Calculated properties

| compound | space group | case | theory | result | experimental value |
|---|---|---|---|---|---|
| CdSiAs2 | Pna21 | - | r²SCAN+rVV10 | mean mass of the heavier carrier 0.37 mₑ | - |
| zinc-blende LiF | F-43m, cubic | - | r²SCAN+rVV10 | static permittivity 4.1 | LiF (Fm-3m): static permittivity = 9.27 (293 K, at 1 MHz) |
| InCrS3 | R3c, rhombohedral | - | r²SCAN | theoretical least direct gap 0.91 eV | - |
| HfTaPb5Te | P4/nmm, tetragonal | - | PBEsol | energy of formation -0.15 eV per atom | - |
| CsAg3Te2 | C2/m | - | r²SCAN+rVV10 | volume 29.4 Å³ per atom | - |
| SrPtZn | Pnma, orthorhombic | - | r²SCAN | net moment 0.00 μB per atom | - |
| AcBiO2Se | Cm, monoclinic | - | r²SCAN | static permittivity 54.5 | - |
| AcTaO4 | C2/c, monoclinic | - | r²SCAN | net moment 0.00 μB per atom | - |
| NaZnP | P213 | - | r²SCAN+rVV10 | density 3.23 g/cm³; energy above competing phases 84 meV/atom; cohesive energy 2.57 eV/atom | - |
| Cu2GeS3 | Cmc21, orthorhombic | - | the Wannier-Mott model (on r²SCAN's masses and permittivity) | radius of the exciton by the Wannier-Mott model 42.4 Å; binding energy of the exciton by the Wannier-Mott model 0.018 eV | - |
| Th2Pb | P63/mmc | - | r²SCAN | net moment 0.00 μB per atom | - |
| PbHgP2Se6 | P-1, triclinic | - | r²SCAN, of the electrons alone, at long wavelengths | refractive index 2.776; birefringence 0.607 | - |
| LaZnGeH | P3m1, trigonal | - | r²SCAN | energy of formation -0.77 eV per atom | - |
| Nb5W | Cmmm | - | anisotropic Eliashberg theory in PBEsol | superconducting temperature by anisotropic Eliashberg theory 8.0 K | - |
| CaV2O6 | I4/mmm | - | r²SCAN, of the electrons alone, at long wavelengths | refractive index 2.221; birefringence 0.540 | - |
| SrAlTcO6 | F-43m, cubic | - | PBEsol | net moment 0.00 μB per atom | - |
| KNb3O7 | I-4m2 | wavelength: 633, thickness: 200 | PBEsol, for the best-conducting or the mean polarisation | energy of the lowest plasmon for the best-conducting or the mean polarisation 1.91 eV | - |
| MgHgCd | P4mm, tetragonal | wavelength: 300, thickness: 10 | PBEsol, for the best-conducting or the mean polarisation | energy of the lowest plasmon for the best-conducting or the mean polarisation 8.20 eV | - |
| YAgTe2 | P3m1, trigonal | - | HSE06 | theoretical least direct gap 2.41 eV | - |
| CsHf(OH)5 | P-1, triclinic | - | HSE06 | theoretical band gap 5.85 eV | - |
| Bi2O2S | I4/mmm, tetragonal | - | r²SCAN+rVV10 | energy above competing phases -45 meV/atom | - |
| Ti2Ag2Al | I4/mmm, tetragonal | - | PBEsol | energy of formation -0.17 eV per atom | - |
| Na2Mg4Hg5 | Ibam, orthorhombic | - | r²SCAN | density 7.60 g/cm³; energy above competing phases 29 meV/atom; cohesive energy 1.24 eV/atom; states at Fermi level 0.37 per eV per atom | - |
| SrSn2BrF5 | P4mm, tetragonal | - | HSE06 | theoretical band gap 2.97 eV | - |